Computed values

With HSE06 at r2SCAN's lattice, we obtain for Si on In's site next to interstitial O in bixbyite In2O3 (Ia-3) (charge +1, C1 symmetry) a mean distance from Si to 4 O neighbours (for the defect's Si) of 1.723 Å and a bond length O-O (at the defect) of 1.436 Å.